amorphous HfO$_2$ with 6.7 OH per 100 Å², then with 5.0 OH per 100 Å² replaced by F, recoil ejection of HfF from the surface, kick along the outward normal to the group HfF as a whole with ligands that it shared with its neighbours, which has 5 Hf-O and 1 F-Hf bonds to the surface and whose Hf lies 4.36 Å below the highest atom, 1.19 nm² cell at 0 K, one trajectory after a recoil of 26.71 eV | r²SCAN molecular dynamics (remark: may be off, as the trajectory didn't conserve energy well; a learned potential made the glass) | ejection angle from the surface normal as the HfF$_2$O clears the surface: 43 deg | lateral kinetic energy of HfF$_2$O as it clears the surface: 0.99 eV | rovibrational kinetic energy of HfF$_2$O as it clears the surface: 1.46 eV | E$_k$(slab) when the HfF$_2$O gets clear of the surface: 5.14 eV | maximum substrate atom displacement at the moment of HfF$_2$O escape: 5.21 angstrom